First-principles data

According to r2SCAN, the (010) surface of W2MnB2 (space group Cmmm) has an E_vac − E_F of 4.62 eV. According to PBEsol, the (0 1 0) face of FeSi2P3 (space group Imm2, No. 44) has an E_vac − E_F of 5.29 eV.